DFT results

1. Na₄BaTe₂ (R3m): r2SCAN+rVV10 minimum principal-axis plasma energy ħω_p,min 0.04 eV, total solar absorptance of a smooth, flat surface 67 %, negative of the ratio of the real to the imaginary part of the permittivity at 1550 nm 1.74, reflectance (1550 nm) 70 %, visible light transmission (VLT) at 10 nm film thickness 84 %, reflectivity difference ΔR between polarisations at λ = 1550 nm 60 points
2. CaAgSn (P6₃mc): DFT (r2SCAN) mean atomic volume 24.5 Å³ per atom